First-principles data

At the HSE06+SOC level, InAs0.75P0.25/In0.5Al0.5As on InP(001) shows an E$_c$(In$_{0.5}$Al$_{0.5}$As) - E$_c$(InAs$_{0.75}$P$_{0.25}$) of 0.576 eV, an E$_v$(InAs$_{0.75}$P$_{0.25}$) - E$_v$(In$_{0.5}$Al$_{0.5}$As) of 0.283 eV, a computed energy gap of InAs$_{0.75}$P$_{0.25}$ of 0.570 eV and a computed energy gap of In$_{0.5}$Al$_{0.5}$As of 1.43 eV. According to HSE06+SOC, the In$_{0.125}$Al$_{0.6875}$Ga$_{0.1875}$N/InGaN (In fraction 0.375) heterojunction grown on In$_{0.1875}$Ga$_{0.8125}$N(0001) has an E$_c$(In$_{0.375}$Ga$_{0.625}$N) - E$_c$(In$_{0.125}$Al$_{0.6875}$Ga$_{0.1875}$N) of -1.23 eV and a computed energy gap of In$_{0.375}$Ga$_{0.625}$N of 1.88 eV. According to HSE06+SOC, the SiGe (Ge fraction 0.875)/SiGe (Ge fraction 0.375) heterojunction grown on Si$_{0.375}$Ge$_{0.625}$(001) has an E$_c$(Si$_{0.625}$Ge$_{0.375}$) - E$_c$(Si$_{0.125}$Ge$_{0.875}$) of -0.399 eV, an E$_v$(Si$_{0.125}$Ge$_{0.875}$) - E$_v$(Si$_{0.625}$Ge$_{0.375}$) of 0.414 eV, a computed energy gap of Si$_{0.125}$Ge$_{0.875}$ of 0.834 eV and a computed energy gap of Si$_{0.625}$Ge$_{0.375}$ of 0.849 eV. At the HSE06+SOC level, the GaAsSb (Sb fraction 0.5)/AlAsSb (Sb fraction 0.5625) heterojunction grown on InP(001) shows an E$_c$(AlAs$_{0.4375}$Sb$_{0.5625}$) - E$_c$(GaAs$_{0.5}$Sb$_{0.5}$) of 0.366 eV, an E$_v$(GaAs$_{0.5}$Sb$_{0.5}$) - E$_v$(AlAs$_{0.4375}$Sb$_{0.5625}$) of 0.373 eV, a computed energy gap of GaAs$_{0.5}$Sb$_{0.5}$ of 0.741 eV and a computed energy gap of AlAs$_{0.4375}$Sb$_{0.5625}$ of 1.48 eV.